HSE06+D3 run on C2H12N12O4 (C2/c), at 4 GPa finished: longest distance from O to its first shell of neighbours = 1.006 Å, change in volume = -10.45 %
r2SCAN run on Zr2N2O (C2/m), +1% (100) biaxial strain finished: longest distance from O to its first shell of neighbours = 2.431 Å, strain normal to the (100) plane = -1.130 %
HSE06 run on wolframite indium niobate, -1% (001) biaxial strain finished: longest distance from O to its first shell of neighbours = 2.131 Å, strain normal to the (001) plane = 0.925 %
HSE06 run on Cd2Zr3O8 (C2/m), +1% (010) biaxial strain finished: longest distance from O to its first shell of neighbours = 2.402 Å, strain normal to the (010) plane = -0.562 %